Calculated properties

Cu<sub>2</sub>LuTmO<sub>2</sub>Se<sub>2</sub> (No. 99); r2SCAN; electron density of states mass: 0.24 m_e; effective density of conduction states at 300 K: 3e+18 per cm³; distance to the next conduction band: 0.67 eV; hole mass: 0.80 m_e; hole density of states mass: 2.9 m_e; effective density of valence states at 300 K: 1.2e+20 per cm³
SnCa<sub>2</sub>S (No. 166); HSE06; calculated band gap with spin-orbit coupling: 0.00 eV